Calculated properties

compound & space group & theory & Li$_3$Cl$_2$Br–Na$_3$Cl$_2$Br mixing energy (Immm endmembers as reference) [meV atom⁻¹] \\
\hline
monoclinic LiNa$_5$Cl$_4$Br$_2$ & No. 5 & DFT (LDA) & 8.863 \\